Simulation summary

Within DFT (r2SCAN), KMoO3 [Cmmm] is found to have a formation energy of -2.09 eV atom⁻¹. Ho2Mn2O7 [Imm2] was studied in r²SCAN+U, where its formation energy equals -2.88 eV atom⁻¹.